According to r²SCAN on HSE06 geometries, the H_{i}–Zr_{Al} pair in 2H-aluminum nitride (charge +1, spin 1/2, about Cs symmetry, nucleus: N with 4 Al at 1.90 to 1.92 Å and 1 H at 2.04 Å, 2.04 Å from the atom with the most spin, mean of 2 alike) (remark: this charge is never the stable one) has a quadrupole coupling eQVzz/h of ¹⁴N of 0.40 MHz and a net spin on the atom (in its Voronoi cell) of 0.086 electrons.